Calculated properties

Compound & Symmetry & Method & Remark & Enthalpy of formation [eV atom⁻¹] & experiment \\
\hline
LiPdH & No. 123 & PET-MAD-S 1.6 (machine-learned potential) & - & -0.38 & - \\
Ru4Co5 & I4/mmm & HSE06 & doubtful & 0.08 & - \\
HfTiGe & No. 189 & PBEsol & - & -0.75 & - \\
Ru6CuIr2Co6 & No. 8 & PET-OMat-S (machine-learned potential) & not the ground state & 0.17 & - \\
Cr2Al & P-3m1 & HSE06 & doubtful: it includes the strain energy of another functional's geometry & 0.53 & Cr2Al (C11, I4/mmm): formation enthalpy -32.7 kJ/mol \\
MgLaSi2 & No. 141 & vdW-DF & doubtful: it includes the strain energy of another functional's geometry & -0.51 & - \\
Zr2IClBr4 & No. 38 & LDA & doubtful: it includes the strain energy of another functional's geometry & -1.70 & - \\
Ba5AgZn4 & No. 123 & r2SCAN+SOC & doubtful: it includes the strain energy of another functional's geometry & -0.16 & - \\
HfNb6Mo2 & C2/m & HSE06 & doubtful: it includes the strain energy of another functional's geometry & -0.05 & - \\
Nb5VMo6Si4 & No. 5 & PBEsol & - & -0.47 & - \\
Zr3Hf3Ge2P & P-62m & LDA & doubtful: it includes the strain energy of another functional's geometry & -0.93 & - \\
BaPd2GeAs & I4/mmm & HSE06 & doubtful: it includes the strain energy of another functional's geometry & -0.87 & - \\
AuBi2F12 & No. 2 & PET-MAD-S 1.6 (machine-learned potential) & doubtful: it includes the strain energy of another functional's geometry & -1.76 & - \\
MgRh4In3 & No. 139 & HSE06 & - & -0.74 & - \\
Ba4LiCu2AgAs4 & No. 8 & PBEsol & - & -0.70 & - \\
Sc4RhPd2Ga & No. 166 & HSE06 & doubtful: it includes the strain energy of another functional's geometry & -1.00 & - \\
La2YLuO4Te2 & No. 38 & SevenNet-l3i5 (machine-learned potential) & - & -2.97 & - \\
La2Ni3Pd4 & No. 69 & r2SCAN & - & -0.50 & - \\
Y3RhIn2Al3 & No. 189 & r2SCAN & - & -0.75 & - \\
Mg6PtGa2 & No. 189 & BEEF-vdW & doubtful: it includes the strain energy of another functional's geometry & -0.32 & - \\
Ba2NbN3 & No. 15 & HSE06 & - & -1.09 & - \\
Zn3CuSn3SiP8 & No. 5 & HSE06 & doubtful: it includes the strain energy of another functional's geometry & -0.19 & - \\
Tl3Sb2AsTe6 & No. 12 & PBEsol & doubtful: it relaxed to a cell whose proportions differ from the given one's by over 8% & -0.17 & - \\
HfZrTiSnS8 & No. 10 & BEEF-vdW & - & -1.22 & - \\